orthorhombic Ni2Ge, under biaxial strain of -0.5% in the (100) plane by PET-MAD-S 1.6 (machine-learned potential) => E_strained − E_unstrained 0.458 meV/atom, average of the two in-plane principal stresses (tension taken as positive) -1.205 GPa
Zn2SnGeN4 in Pc, +1% uniaxial deformation along [100] by DFT (PBEsol) => E_strained − E_unstrained 1.004 meV/atom, uniaxial stress σ (positive in tension) 2.731 GPa
Nb4AsP3 in C2 by DFT-LDA => atomic volume 15.7 Å³/atom
FePtNi6 in Fm-3m by DFT (PBEsol) (remark: without LO-TO splitting) => highest phonon wavenumber at q = 0 (without LO–TO splitting) 300 cm^-1
Pt6BiSb in I4mm by DFT (PBEsol) (remark: doubtful: it includes the strain energy of another functional's geometry) => formation enthalpy -0.11 eV/atom
ordered Hf0.125Ti0.875Si in Pm by DFT (PBE) (remark: doubtful: it includes the strain energy of another functional's geometry) => formation enthalpy -0.77 eV/atom
thortveitite-type In2Ge2O7 by PET-OMat-S (machine-learned potential) (remark: without LO-TO splitting) => highest phonon wavenumber at q = 0 (without LO–TO splitting) 953 cm^-1
Ba2ZrRuO6 in Cmmm, fixed Ba2TiRuO6 cell by DFT (r2SCAN) => N(E) within ~0.2 eV of EF 0.168 states/eV per atom, degree of spin polarisation around EF -87.12 %